First-principles data

When monoclinic Sc2InN3 [#12] (+3% shear deformation between [010] and [100]) is calculated with DFT-PBEsol, the energy relative to the unstrained cell is 4.677 meV/atom and the shear stress is 4.275 GPa. When Sn2GeSeTe2 [P-3m1] (+2.4% shear strain between [0001] and [1-100]) is calculated with PET-OMat-S (machine-learned potential), the energy relative to the unstrained cell is 2.233 meV/atom and the shear stress is 1.020 GPa. We ran Buckingham (force field) on anatase TiO2 [I41/amd] (+1% uniaxial strain along [110]) and found that its energy relative to the unstrained cell is 0.563 meV/atom and its uniaxial stress, positive in tension is 1.600 GPa. When monoclinic ordered LuTa0.5Nb0.5O4 [#3] (biaxially strained by +2.4% in the (010) plane) is calculated with MACE-MPA-0 (machine-learned potential), the energy relative to the unstrained cell is 11.97 meV/atom and the mean in-plane stress, positive in tension is 6.233 GPa. We ran PBE+D3(BJ) on trigonal lanthanum lutetium oxide [#156] (biaxially strained by -1.2% in the (0001) plane) and found that its energy relative to the unstrained cell is 3.591 meV/atom and its mean in-plane stress, positive in tension is -3.347 GPa. When tetragonal ordered Sc0.5In0.5N [#123] (-1.5% strain applied along the [001] axis) is calculated with DFT-PBE, the energy relative to the unstrained cell is 1.964 meV/atom and the uniaxial stress, positive in tension is -3.353 GPa. We ran vdW-DF-cx on tetragonal ordered Li0.8Na0.2F [#139] (+3.38% shear deformation between [001] and [100]) and found that its energy relative to the unstrained cell is 1.510 meV/atom and its shear stress is 1.482 GPa. When monoclinic ordered Ge0.25Si0.75C [#8] (+4.5% shear deformation between [001] and [010]) is calculated with GFN1-xTB (tight binding), the energy relative to the unstrained cell is 9.519 meV/atom and the shear stress is 5.869 GPa. We ran DFT (LDA) on cubic In4AsN3 [#215] (uniaxial ε_[001] = +1.5%, ε⊥ = 0) and found that its energy relative to the unstrained cell is 1.777 meV/atom and its uniaxial stress, positive in tension is 2.133 GPa. When cubic BaTiO3 [Pm-3m] (-0.8% biaxial strain in the (001) plane) is calculated with PET-OMat-S (machine-learned potential), the energy relative to the unstrained cell is 1.627 meV/atom and the mean in-plane stress, positive in tension is -2.521 GPa. We ran PET-MAD-S 1.6 (machine-learned potential) on trigonal ordered MgSe0.25Te0.75 [#156] (biaxially strained by -0.5% in the (0001) plane) and found that its energy relative to the unstrained cell is 0.311 meV/atom and its mean in-plane stress, positive in tension is -0.319 GPa. When Ba3ZrTi2O9 [Pmm2] (+1% uniaxial strain along [001]) is calculated with DFT (r2SCAN), the energy relative to the unstrained cell is 0.492 meV/atom and the uniaxial stress, positive in tension is 1.450 GPa. When tetragonal ordered Hf0.5Zr0.5O2 [#115] (+2% biaxial strain parallel to (001), zero out-of-plane strain) is calculated with DFT-PBEsol, the energy relative to the unstrained cell is 15.53 meV/atom and the mean in-plane stress, positive in tension is 11.40 GPa. We ran PET-OMat-S (machine-learned potential) on monoclinic OsFe3B4 [#6] (biaxially strained by +2% in the (001) plane) and found that its energy relative to the unstrained cell is 7.168 meV/atom and its mean in-plane stress, positive in tension is 6.616 GPa. When trigonal Mg2PBr [#156] (biaxially strained by -1.2% in the (0001) plane) is calculated with SevenNet-l3i5 (machine-learned potential), the energy relative to the unstrained cell is 2.498 meV/atom and the mean in-plane stress, positive in tension is -1.458 GPa. When monoclinic ordered Y3Sc0.5Al0.5N4 [#12] (-1% strain applied along the [001] axis) is calculated with SevenNet-0 (machine-learned potential), the energy relative to the unstrained cell is 0.834 meV/atom and the uniaxial stress, positive in tension is -1.964 GPa. We ran DFT-PBE on monoclinic Ga2Al2SiO8 [#12] (+1.6% biaxial strain parallel to (001), zero out-of-plane strain) and found that its energy relative to the unstrained cell is 6.263 meV/atom and its mean in-plane stress, positive in tension is 6.334 GPa. When a 2D form of Fe2AsCl (uniaxial strain of -0.8% parallel to the shortest primitive vector) is calculated with PET-OMat-S (machine-learned potential), the energy relative to the unstrained cell is -0.040 meV/atom and the uniaxial stress, positive in tension is 0.029 N/m. When monoclinic FeRuCo2Ni2 [#6] (-1% strain applied along the [010] axis) is calculated with PET-OMat-S (machine-learned potential), the energy relative to the unstrained cell is 0.849 meV/atom and the uniaxial stress, positive in tension is -2.370 GPa. We ran DFT-PBE on tetragonal ordered AlP0.5Sb0.5 [#115] (+2.4% strain applied along the [100] axis) and found that its energy relative to the unstrained cell is 4.087 meV/atom and its uniaxial stress, positive in tension is 2.206 GPa. When orthorhombic Na2NiO2 [#71] (+1% strain applied along the [100] axis) is calculated with DFT (LDA), the energy relative to the unstrained cell is 0.871 meV/atom and the uniaxial stress, positive in tension is 2.406 GPa. We ran DFT-PBEsol on tetragonal InPb4Te5 [#139] (uniaxial ε_[100] = -3%, ε⊥ = 0) and found that its energy relative to the unstrained cell is 7.466 meV/atom and its uniaxial stress, positive in tension is -2.539 GPa. When tetragonal Hf4CP4 [#139] (-3.6% biaxial strain parallel to (001), zero out-of-plane strain) is calculated with DFT-PBE, the energy relative to the unstrained cell is 52.46 meV/atom and the mean in-plane stress, positive in tension is -10.48 GPa. We ran PET-OMAD-S (machine-learned potential) on monoclinic GeSiN2O [#4] (biaxially strained by +0.75% in the (100) plane) and found that its energy relative to the unstrained cell is 1.036 meV/atom and its mean in-plane stress, positive in tension is 1.693 GPa. When monoclinic GeSi5 [#8] (+2.4% biaxial strain parallel to (001), zero out-of-plane strain) is calculated with Tersoff (force field), the energy relative to the unstrained cell is 15.05 meV/atom and the mean in-plane stress, positive in tension is 4.263 GPa. When CuPt-ordered Ga0.5Al0.5As [#160] (biaxially strained by +2% in the (0001) plane) is calculated with PBE+D3(BJ), the energy relative to the unstrained cell is 8.458 meV/atom and the mean in-plane stress, positive in tension is 2.914 GPa. When orthorhombic zinc silicon nitride (+1% biaxial strain parallel to (001), zero out-of-plane strain) is calculated with SevenNet-l3i5 (machine-learned potential), the energy relative to the unstrained cell is 3.263 meV/atom and the mean in-plane stress, positive in tension is 4.823 GPa. When 10H-silicon carbide [#156] (biaxially strained by +3.6% in the (0001) plane) is calculated with GFN1-xTB (tight binding), the energy relative to the unstrained cell is 41.89 meV/atom and the mean in-plane stress, positive in tension is 15.52 GPa. When rhombohedral ordered Sn0.5Ge0.5Te [#160] (+2% biaxial strain parallel to (0001), zero out-of-plane strain) is calculated with PET-MAD-S 1.6 (machine-learned potential), the energy relative to the unstrained cell is 5.899 meV/atom and the mean in-plane stress, positive in tension is 1.493 GPa. When 2H-zinc selenide (biaxially strained by -1.5% in the (0001) plane) is calculated with Stillinger-Weber (force field), the energy relative to the unstrained cell is 3.525 meV/atom and the mean in-plane stress, positive in tension is -1.685 GPa. When tetragonal Na2ScBiSb [#129] (+2.4% biaxial strain parallel to (001), zero out-of-plane strain) is calculated with DFT-PBEsol (remark: doubtful), the energy relative to the unstrained cell is 9.701 meV/atom. We ran r2SCAN+SOC on tetragonal Pt2CuAl6 [#139] (biaxially strained by +1.5% in the (001) plane) (remark: doubtful) and found that its energy relative to the unstrained cell is 4.131 meV/atom.